Computed values

Gd2PdPt3Ge4 (space group P-4m2)
functional: r²SCAN
formation energy from the elements: -0.92 eV/atom

monoclinic ScTh2Te7 (space group P2_1/m), spin-unpolarized
functional: r²SCAN+rVV10
crystal density: 7.31 g/cc
cohesive energy Ec: 4.68 eV/atom
density of states at the Fermi level: 0.13 per eV per atom

monoclinic Ir2P2SeS (space group P2_1)
functional: r²SCAN
remark: the crystal is unstable
−ΔE_rxn for O2 uptake: 4.76 eV per molecule

half-Heusler LiAlGe
functional: r²SCAN
crystal density: 3.33 g/cc
energy above the lowest-energy combination of other phases: -153 meV/atom
cohesive energy Ec: 3.37 eV/atom

tetragonal Ca2As (space group I4/mmm)
functional: r²SCAN+rVV10
formation energy from the elements: -1.13 eV/atom

hexagonal Zr2NiSiP (space group P6_3/mmc)
functional: r²SCAN
crystal density: 6.00 g/cc
energy above the lowest-energy combination of other phases: 18 meV/atom
cohesive energy Ec: 5.99 eV/atom
density of states at the Fermi level: 0.51 per eV per atom

tetragonal LaRh2Si2 (space group I4/mmm)
functional: r²SCAN
magnetic moment per atom: 0.00 μB/atom

rhombohedral KAsF6 (space group R-3)
functional: r²SCAN+rVV10
crystal density: 3.59 g/cc
energy above the lowest-energy combination of other phases: -254 meV/atom
cohesive energy Ec: 3.85 eV/atom

orthorhombic LaAu2Al (space group Cmcm)
functional: GGA-PBE
crystal density: 10.65 g/cc
energy above the lowest-energy combination of other phases: 59 meV/atom
cohesive energy Ec: 4.17 eV/atom
density of states at the Fermi level: 0.55 per eV per atom

orthorhombic NaMgF3 (space group Cmcm)
functional: r²SCAN
modulus of elasticity in shear: 38.6 GPa
E: 98 GPa
measured: NaMgF3 (perovskite, Pnma): shear modulus = 46.7 GPa (298 K, Voigt-Reuss-Hill average)

orthorhombic KCr2H5 (space group Imm2)
functional: r²SCAN
magnetic moment per atom: 0.06 μB/atom

monoclinic RaBaFe2O5 (space group C2)
functional: r²SCAN+rVV10
crystal density: 6.28 g/cc
energy above the lowest-energy combination of other phases: 15 meV/atom
cohesive energy Ec: 5.43 eV/atom